Calculated properties

Crystal & Space group & System & Theory & Longest Ra bond length in the first coordination shell [Å] & ⟨ε$_⊥$⟩ [%] \\
\hline
RaAlInTe$_4$ & #23 & uniaxial strain ∥ [100]: +2.4% & HSE06 & 3.739 & -0.604 \\